First-principles data

B substituting for Si in BaAg2SiSTe3 [Cm] (1 in 4) was studied in HSE06, where its calculated widest gap near the Fermi level equals 1.244 eV and its calculated gap between filled and empty levels equals 0.000 eV. Within evGW@r2SCAN, Te substituting for Se in Mg6S5Se [C2/m] (1 in 6) is found to have a calculated widest gap near the Fermi level of 4.079 eV and a calculated gap between filled and empty levels of 4.079 eV. Ba₁₂Ni₄SiO₁₅ [C2, no. 5] was studied in HSE06, where its calculated widest gap near the Fermi level equals 1.367 eV, its calculated gap between filled and empty levels equals 1.367 eV and its largest spin moment on one atom equals 1.539 μB. Rhodium substituting for silicon (Rh_Si) in dimagnesium silicate (Mg₂SiO₄) [Cmc2₁, no. 36] (1 in every 6 substituted) was studied in HSE06, where its calculated widest gap near the Fermi level equals 2.130 eV, its calculated gap between filled and empty levels equals 1.821 eV, its net spin moment of the cell equals 1 μB and its largest spin moment on one atom equals 0.582 μB. In experiments on undoped Mg2SiO4 (forsterite, Pnma), the band gap is 8.7 eV (300 K, normal-incidence specular reflectance). Ga₂Al₂As₃Sb [Cmm2, no. 35] was studied in HSE06, where its calculated widest gap near the Fermi level equals 1.152 eV and its calculated gap between filled and empty levels equals 1.152 eV. Li substituting for Zn (next to 1 S and 3 Se) in MgZnSSe [Cm] (1 in 8) was studied in r2SCAN+D3(BJ), where its calculated widest gap near the Fermi level equals 2.490 eV and its calculated gap between filled and empty levels equals 0.000 eV. Ag substituting for Cu in chalcopyrite CuGaTe2 [I-42d] (25% Ag) was studied in sX-LDA, where its calculated widest gap near the Fermi level equals 1.312 eV and its calculated gap between filled and empty levels equals 1.312 eV. As measured, undoped CuGaTe2 (chalcopyrite, I-42d) has a band gap of 1.23 eV. Within HISS+SOC, ordered HfSe₁.₅Te₀.₅ [Pm, no. 6] is found to have a calculated widest gap near the Fermi level of 0.541 eV and a calculated gap between filled and empty levels of 0.541 eV. Bismuth substituting for cadmium (Bi_Cd) (next to 3 S and 1 Se) in MgCd₃S₃Se [P1, no. 1] (1 in every 12 substituted) was studied in PBEsol (remark: doubtful: the moment doesn't fit the electron count, so bands are partly filled on this k-mesh), where its calculated widest gap near the Fermi level equals 1.480 eV and its calculated gap between filled and empty levels equals 0.000 eV. Zirconium substituting for tin (Zr_Sn) in chalcopyrite cadmium tin diarsenide (dopant: Zr, 25%) was studied in B3LYP, where its calculated widest gap near the Fermi level equals 1.226 eV and its calculated gap between filled and empty levels equals 1.226 eV. Experimentally, undoped CdSnAs2 (chalcopyrite, I-42d) has a band gap of 0.26 eV (298 K). Cadmium substituting for zinc (Cd_Zn) (site 3 of 8) in ordered ZnS₀.₅Se₀.₅ [P1, no. 1] (1 in every 16 substituted) was studied in HSE06, where its calculated widest gap near the Fermi level equals 2.625 eV and its calculated gap between filled and empty levels equals 2.625 eV. Copper substituting for zinc (Cu_Zn) in MgCd₂Zn₂O₅ [I4̄m2, no. 119] (1 in every 10 substituted) was studied in HSE06, where its calculated widest gap near the Fermi level equals 1.814 eV, its calculated gap between filled and empty levels equals 1.814 eV, its net spin moment of the cell equals 1 μB and its largest spin moment on one atom equals 0.772 μB.